Simulation summary

With r²SCAN, we obtain for Zn4O3S [I-42m] (remark: without LO-TO splitting) an ω_max(Γ) of 496 cm-1.